Calculated properties

DFT (PBE) gives hexagonal Sc5Sn3 (P63/mcm) a N(E) within ~0.4 eV of E_F of 0.778 states/eV per atom.

DFT (PBEsol) predicts that trigonal CrSSe (P3m1) has a N(E) within ~0.4 eV of E_F of 0.570 states/eV per atom, a spin polarization P close to the Fermi level of 74.65 % and a maximum local spin moment of 2.545 μ_B.

TPSS predicts that hexagonal HfPt6Si6 (P6/mmm) (remark: doubtful) has a N(E) within ~0.4 eV of E_F of 0.457 states/eV per atom.

DFT (PBE) gives monoclinic Ba2Pd7Hg3O14 (C2/m) (under uniaxial strain of -1.2% in the [001] direction) a N(E) within ~0.4 eV of E_F of 0.179 states/eV per atom, an elastic strain energy of 0.762 meV per atom and a uniaxial tensile stress (negative in compression) of -1.498 GPa.

r2SCAN+D3(BJ) predicts that tetragonal Zn3Cu2O4Cl2 (I4/mmm) has a N(E) within ~0.4 eV of E_F of 0.153 states/eV per atom.

r2SCAN meta-GGA predicts that orthorhombic Hf3Ni2Si3 (Cmcm) has a N(E) within ~0.4 eV of E_F of 0.457 states/eV per atom.

DFT-LDA gives monoclinic IrCoCu4Al6 (P2/m) a N(E) within ~0.4 eV of E_F of 0.349 states/eV per atom.

DFT (PBEsol) predicts that Ti3TaAl8 (Imm2) (+2% biaxial strain in the (010) plane) has a N(E) within ~0.4 eV of E_F of 0.491 states/eV per atom, an elastic strain energy of 8.663 meV per atom and an average in-plane normal stress (+ tensile, − compressive) of 4.376 GPa.